formula & space group & method & remark & formation enthalpy [eV atom⁻¹] \\
\hline
tungsten boride (W$_4$B$_3$) & C2/m, no. 12 & DFT (PBEsol) & - & -0.3 \\
Sc$_4$Sb$_3$S & Cmmm, no. 65 & DFT (LDA) & doubtful: it includes the strain energy of another functional's geometry & -1.2 \\
scheelite-type yttrium vanadate & I4$_1$/a, no. 88 & DFT (r2SCAN) & - & -3.3 \\
LaAsTe & Pnma & hybrid DFT (HSE06) & - & -1.5 \\